With ωB97X-D3(BJ), we obtain for the reactant complex of the gas-phase protolysis Ni(tmeda)Cl2 + H2O2 → Ni(tmeda)(OOH)Cl + HCl (triplet; tmeda: tetramethylethylenediamine) a r(H–Cl) for the bond made in the reaction of 2.13 Å and a H-Cl MBO (bond formed on reaction) of 0.12.

With ωB97X-D3(BJ), we obtain for the transition state of the gas-phase oxidative addition Rh(Me-amd)(CO)2 + SiH2Cl2 → RhH(Me-amd)(SiHCl2)(CO)2 (singlet path; Me-amd: N,N'-dimethylacetamidinate) a bond-breaking Si···H distance of 1.61 Å, a MBO of the breaking Si–H bond of 0.63, a forming Rh–Si bond length of 2.57 Å, a Mayer bond index for the forming Rh-Si bond of 0.39, a forming Rh–H bond length of 1.73 Å and a Mayer bond index for the forming Rh-H bond of 0.35.

Calculations on the complex formed by Al-site La and Al-site C (LaAl–CAl) in α-Al2O3 (space group No. 167) (charge +2, spin 1/2, about C1 symmetry, nucleus: C with 3 O at 1.28 to 1.30 Å, part of the defect, 2.64 Å from the atom with the most spin) with PBEsol on HSE06 geometries yield an isotropic HFCC for ¹³C of 0.03 MHz, a b(¹³C) (where A∥ = a + 2b) of 0.54 MHz and a spin density integrated over the atom's Voronoi cell of -0.001 electrons.

Calculations on a Mo substitutional (MoSi) in Si (defect charge -1, spin moment 1 μB, phonon-electron scattering not included) with HSE06 (partly with r2SCAN force constants) + T-matrix and Boltzmann transport (remark: the same calculation in r2SCAN missed its lab check on dopants that give free carriers; leaves out scattering by the defect's spin or reorientation; from a small supercell, whose images affect the defect strongly; the force constants are rough) yield a defect concentration for a 10% reduction in lattice thermal conductivity at 300 K of 3.3e+18 cm^-3 and a defect concentration for a 50% reduction in lattice thermal conductivity at 300 K of 7e+19 cm^-3.

Calculations on the exchange reaction SnHCl(g) + SiH4(g) → SnH2(g) + SiH3Cl(g) with PBE0-D3(BJ)//ωB97X-D3(BJ) (remark: not checked against measurements) yield an enthalpy of reaction at 298 K of 50.1 kJ/mol.

Calculations on an O atom (bonded to 3 Ga; 3.69 Å from the defect) at interstitial H (charge +1; as a hydroxyl; nearest metals Ga at 2.3 Å, Ga at 2.5 Å, Ga at 2.5 Å, Ga at 2.9 Å and Zn at 3.0 Å) in amorphous indium gallium zinc oxide with an atomic ratio of In:Ga:Zn = 2:3:1 with LAK on r2SCAN geometries (remark: such values missed their lab check; a learned potential made the glass; includes a lasting rearrangement of the glass) yield a ¹⁷O QCC (C_Q) of 5.19 MHz.

With HSE06 on r2SCAN geometries, we obtain for an O atom (bonded to 1 In and 3 Zn; 3.45 Å from the defect) at interstitial H (charge -1; as a hydroxyl; nearest metals Zn at 2.5 Å, In at 2.8 Å, In at 3.0 Å, In at 3.1 Å and Zn at 3.2 Å) in amorphous In-Ga-Zn oxide (In:Ga:Zn = 2:1:2) (remark: such values missed their lab check; a learned potential made the glass; metals trap two of the electrons, and in HSE06 such forms are almost never as stable as charge +1) a ¹⁷O QCC (C_Q) of 3.24 MHz.

Calculations on the complex formed by Si-site P and Si-site Ga (PSi–GaSi) in quartz (O2Si) (space group No. 154) (charge +1, spin 1/2, about C1 symmetry, nucleus: Ga with 4 O at 1.75 to 1.92 Å, part of the defect, 1.92 Å from the atom with the most spin) with PBEsol on HSE06 geometries (remark: HSE06, which gave the structure, may spread the hole too far) yield a spin density integrated over the atom's Voronoi cell of -0.005 electrons.

With r2SCAN molecular dynamics, we obtain for the B primary knock-on atom (PKA) in cubic BN (space group No. 216) (primary knock-on atom with 4 bonds to N, given 27.1 eV of kinetic energy roughly 3° from [110], 38° from head-on with a bonded neighbor, aimed 0.1 Å wide of the B atom 2.5 Å ahead, one 184-atom simulation at 0 K) a PKA displacement at t = 23.72 fs of 2.36 Å, a PKA displacement at t = 35.09 fs of 2.66 Å, a PKA displacement at t = 52.34 fs of 2.72 Å, a PKA displacement at t = 77.36 fs of 2.74 Å and a PKA displacement at t = 114.63 fs of 3.04 Å.

Calculations on the reaction H2Se(g) → SeH* + H* (dissociative adsorption; SeH goes to the In atom and H to the P atom) at the two atoms of one dimer (bare In and bare P) on clean InP(001)-2×4 with mixed dimers (2.77 nm² cell) with rev-vdW-DF2//r2SCAN+rVV10 (remark: r2SCAN+rVV10 missed its lab check on barriers) yield an activation energy from the adsorbed state of 0.18 eV, a relative energy of the TS (separated reactants = 0) of -0.34 eV and a barrier ΔE‡ to the back reaction of 0.90 eV.

With r2SCAN+rVV10, we obtain for the reaction Si-H + H2 → Si-H + H2 of one molecule with one Si-H bond in hydrogenated amorphous silicon carbonitride (SiCN:H) with 21% H (modelled as Si46N32C26H28) (at one 1.49 Å bond picked as typical, with the attacked Si bonded to 1 H, 1 N and 2 C, and the leaving H to 1 Si, at the transition state) (remark: the glass is a bond-switching model; other bonds change too) a partial-Hessian imaginary frequency (remaining host atoms fixed) of 1435 cm⁻¹, a distance between the attacked Si and the leaving H of 1.74 Å, a distance between the attacked Si and the attacking H of the molecule of 1.67 Å, an attacking hydrogen–transferred hydrogen separation of 1.11 Å and a distance of the transferred hydrogen atom from the leaving hydrogen atom of 1.03 Å.

Calculations on a Zn atom (neighbours O at 1.92, 1.95 and 2.03 Å; nearest metal Ga at 2.56 Å; 2.07 Å from the defect) at an O vacancy with one H 3.7 Å away (charge 0; as H on metal; the missing O was bonded to 3 Ga; the metals nearest to the vacant site are Ga at 1.5 Å, Zn at 2.1 Å, Ga at 2.6 Å, Ga at 3.1 Å and In at 4.0 Å) in amorphous In-Ga-Zn oxide (In:Ga:Zn = 1:4:1) with r2SCAN meta-GGA (remark: not checked against measurements; a learned potential made the glass; the isotropic part lacks core polarization; this form is never the stable one in HSE06) yield an isotropic ⁶⁷Zn hyperfine coupling constant of 253 MHz, a ⁶⁷Zn hyperfine coupling Axx (smallest-magnitude principal value) of 237 MHz, a principal ⁶⁷Zn hyperfine coupling constant of intermediate magnitude of 243 MHz and a ⁶⁷Zn hyperfine tensor eigenvalue of greatest magnitude of 280 MHz.

With r2SCAN+rVV10, we obtain for an N atom (in C4H10N; bonded to 2 C, and to Ge of the surface) of the adsorbed product of the step SiH2(NEt2)2 → SiH2(NEt2)* + NEt2* on pristine p(2×2)-reconstructed Ge(100) with buckled dimers (coverage = 0.78/nm2) (remark: the product may have lower forms) an interatomic distance between bonded N and C atoms of 1.46 Å, a d(N–Ge_surf) of 1.87 Å and a height above the topmost non-hydrogen atom of the adsorbate-free surface of 1.4 Å.

Calculations on orthorhombic P (space group No. 64) (A17 structure with a shortest and b longest, pulled along [010], remaining stresses zero) with optB88-vdW (remark: past the first instability in r2SCAN+rVV10) yield a true stress σ at a tensile strain of 7.5% of 1.94 GPa, a true stress σ at a tensile strain of 10% of 2.14 GPa, a true stress σ at a tensile strain of 11.2% of 2.18 GPa, a true stress σ at a tensile strain of 12.5% of 2.18 GPa, a true stress σ at a tensile strain of 15% of 2.16 GPa and a true stress σ at a tensile strain of 17.5% of 2.09 GPa.

Calculations on a surface As atom (bonded to 3 Ga, and to Si of the adsorbate; 0.3 Å below the adsorbate-free surface's top heavy atom) beside the adsorbed product of the step SiH3(NiPr2) → SiH3* + NiPr2* on clean GaAs(110) slab (coverage = 0.74/nm2) with r2SCAN ΔSCF on r2SCAN+rVV10 geometries (remark: its lab check passed, but had no case like this; the product may have lower forms) yield an As 3d5/2 chemical shift referenced to the substrate's own As 3d5/2 line of 0.33 eV, an initial-state component of the As 3d5/2 binding energy shift with respect to the substrate line of 0.10 eV and a relaxation contribution to the As 3d5/2 chemical shift with respect to the substrate peak of 0.23 eV.

Calculations on the [WF2(OH)3(H2O)]⁻ anion in water (oct., spin mult. 3) with ωB97M-V/SMD//B3LYP-D4 with 12 explicit outer waters yield a sum of IAO charges on the outer-shell water molecules of -0.22 e.